First-principles data

formula, symmetry, method, remark, ΔHf [eV/atom], expt.
Sn2PbMg3Se6, C2/m, DFT (PBEsol), doubtful: it includes the strain energy of another functional's geometry, -0.81, -
Pt2Se3Te, P3m1, PET-OMat-S (machine-learned potential), doubtful: it includes the strain energy of another functional's geometry, -0.36, -
otavite (cadmium carbonate), -, DFT (PBE), -, -1.38, "formation enthalpy = -750.6 kJ/mol, or -1.556 eV/atom"
normal spinel magnesium orthostannate, -, DFT (PBE), -, -2.22, -
TiCrC₂, "R3̄m, No. 166", DFT-LDA, doubtful: it includes the strain energy of another functional's geometry, -0.44, -
KAg₂SbTe₄, "I4̄2m, No. 121", DFT (PBEsol), -, -0.15, -
SnSi₂GeO₈, "Pmmm, No. 47", DFT (PBEsol), -, -2.14, -
K₂AuP, "Cmcm, No. 63", DFT (PBEsol), -, -0.47, -
TiGeO4, P21/c, MACE-MPA-0+D3(BJ) (machine-learned potential), -, -2.53, -
Al₅InGa₂Te₃Se₅, "Pm, No. 6", DFT-LDA, doubtful: it includes the strain energy of another functional's geometry, -0.47, -
ZnMn₂Se₄, "Fd3̄m, No. 227", PW91, doubtful: it includes the strain energy of another functional's geometry, -0.48, -
Sn₃S₄Se₂, "C2/m, No. 12", rVV10, doubtful: it includes the strain energy of another functional's geometry, -0.41, -
Co₂Ni₃, "Immm, No. 71", PET-OMat-S (machine-learned potential), -, 0.00, -
Ni₂Cu₅, "C2/m, No. 12", r2SCAN meta-GGA, -, 0.03, -
HfTi₇Si₈, "Pm, No. 6", PET-MAD-S 1.6 (machine-learned potential), -, -0.80, -
AlInGa₄Se₃S₃, "Cm, No. 8", PET-OMat-S+D3(BJ) (machine-learned potential), -, -0.64, -